{"compound": "La3Au2Sn4", "space_group": "C2/m", "method": "r2SCAN", "L* value": 73, "CIELAB a*": 2, "CIE 1976 b* coordinate": -1, "CIELAB chroma": 3}
{"compound": "intermetallic Y3Pd2Ga4", "space_group": "No. 12", "method": "r2SCAN", "L* value": 77, "CIELAB a*": 4, "CIE 1976 b* coordinate": 13, "CIELAB chroma": 14}
{"compound": "intermetallic Ag3Zn2Ga6", "space_group": "No. 166", "method": "r2SCAN", "L* value": 93, "CIELAB a*": 0.00, "CIE 1976 b* coordinate": 0.00, "CIELAB chroma": 1}
{"compound": "intermetallic BaYPt", "space_group": "No. 129", "method": "r2SCAN", "L* value": 68, "CIELAB a*": 8, "CIE 1976 b* coordinate": 0.00, "CIELAB chroma": 8}